Computed values

r²SCAN run on rhombohedral CdAlSbS in R3m finished: electron effective mass = 0.16 electron masses
GGA-PBEsol run on orthorhombic SrCaCdAsP in Cmc2₁ (remark: doubtful) finished: electron effective mass = 0.35 electron masses
r²SCAN run on trigonal AcCuSeO₆ in P312 finished: electron effective mass = 1.47 electron masses
LDA run on cubic Ba₂YAuO₆ in Fm3̄m (remark: doubtful) finished: electron effective mass = 0.47 electron masses
r²SCAN run on cubic SnTiF₆ in Fm3̄m (remark: doubtful) finished: electron effective mass = 5.15 electron masses
r²SCAN run on orthorhombic Pb₃MgSeTe₃ in Amm2 finished: electron effective mass = 0.16 electron masses
LDA run on tetragonal CuInSiS₄ in I4̄ finished: electron effective mass = 0.26 electron masses
r2SCAN+D3(BJ)+SOC run on Sb3InSe2S2Te2 in Cm finished: electron effective mass = 0.17 electron masses
LDA run on half-Heusler YNiBi in F-43m, at 2 GPa (remark: doubtful: the gap is so narrow that the bands may be inverted) finished: electron effective mass = 0.68 electron masses
GGA-PBEsol run on monoclinic Cu₂GaBTe₂Se₂ in C2 finished: electron effective mass = 0.21 electron masses
r2SCAN+SOC run on Cs3RbLi2P2 in Pm finished: electron effective mass = 0.25 electron masses
r²SCAN run on monoclinic BaSnS₂ in P2₁/m finished: electron effective mass = 0.65 electron masses
r²SCAN run on In2Se5 in I4/m finished: electron effective mass = 0.22 electron masses
r²SCAN run on rhombohedral AuRhS₂ in R3̄m finished: electron effective mass = 0.35 electron masses
r2SCAN+D3(BJ)-ATM run on LiCaCl3 in R3c (remark: doubtful) finished: electron effective mass = 1.66 electron masses
HSE run on rhombohedral ordered In₀.₆Ga₀.₂Al₀.₂As in R3m finished: electron effective mass = 0.05 electron masses
HSE run on tetragonal KZn₂AlO₄ in I4̄2m finished: electron effective mass = 0.32 electron masses
r2SCAN+D3(BJ) run on tetragonal CsMgTlF₄ in I4mm finished: electron effective mass = 0.66 electron masses
GGA-PBEsol run on monoclinic HfVSi₂O₇ in C2 finished: electron effective mass = 1.56 electron masses
GGA-PBEsol run on Na2SrGeBr6 in R3 finished: electron effective mass = 1.11 electron masses
WC run on rhombohedral CdZrN₂ in R3̄m finished: electron effective mass = 0.82 electron masses
BEEF-vdW run on monoclinic Cs₂CaCd₂Te₄ in C2/m finished: electron effective mass = 0.24 electron masses
r²SCAN run on orthorhombic Rb₂AuI in Cmcm finished: electron effective mass = 0.61 electron masses
r²SCAN run on monoclinic Ni₂TaPO₇ in Cm (remark: not the ground state; doubtful) finished: electron effective mass = 2.27 electron masses
EV93 run on rhombohedral NaLa₂NbO₆ in R3 finished: electron effective mass = 3.08 electron masses
GGA-PBEsol run on orthorhombic CaHN in Pnma finished: electron effective mass = 0.68 electron masses
GGA-PBEsol run on Ca2In3GaTe8 in Pm finished: electron effective mass = 0.25 electron masses
r2SCAN+D3(BJ) run on tetragonal ordered NaGa₀.₅Al₀.₅O₂ in I4̄ finished: electron effective mass = 0.40 electron masses
HSE run on triclinic SrB₂SiS₆ in P1 (remark: doubtful) finished: electron effective mass = 0.48 electron masses
GAM run on orthorhombic B₂NP in Pmc2₁ (remark: doubtful) finished: electron effective mass = 0.29 electron masses
OFR2 run on monoclinic ordered BeZn₀.₅Cd₀.₅Se₂ in Pc finished: electron effective mass = 0.18 electron masses
LDA run on monoclinic Rb₂Li₂ThO₄ in C2/m finished: electron effective mass = 0.46 electron masses